Calculations on cubic Sc46Ta15Al47 (Fm-3m) with DFT-r2SCAN yield a ρ of 4.90 g/cc, an energy relative to the most stable decomposition products of 27 meV per atom, a cohesive energy of 4.78 eV atom⁻¹ and a total density of states (TDOS) at EF of 0.44 per eV per atom.
With r²SCAN+rVV10, we obtain for Cu2HgRuSe4 (P21) a ρ of 7.85 g/cc, an energy relative to the most stable decomposition products of 57 meV per atom, a cohesive energy of 3.58 eV atom⁻¹ and a total density of states (TDOS) at EF of 0.09 per eV per atom.